First-principles data

At the RPA@PBEsol//r2SCAN+rVV10 level, SiMe3(NMe2) adsorbed on Si(111), with one H on each top Si atom (molecularly adsorbed at 0.87 per nm²) (remark: not checked against measurements) shows a ΔE_ads (negative means binding) of -0.26 eV. At the r2SCAN+rVV10 level, HCOOH on O-precovered Ru(0001) (quarter monolayer, hcp hollows, 2×2 periodicity) (molecularly adsorbed at 0.99 per nm²) (remark: not checked against measurements) shows a ΔE_ads (negative means binding) of -1.29 eV.